bixbyite In2O3, Al_In–Zn_In pair, charge 0, spin 1/2, on the In site with 6 O at a mean 2.18 Å and the In site with 6 O at a mean 2.19 Å, about C1 symmetry, nucleus: In with 6 O at 2.11 to 2.28 Å, 4.69 Å from the atom with the most spin; HSE06 (remark: a lower, rearranged state exists; the isotropic part lacks core polarization); indium-115 isotropic HFC constant -36.2 MHz; ¹¹⁵In dipolar hyperfine coupling T (A∥ = A_iso + 2T) 2.34 MHz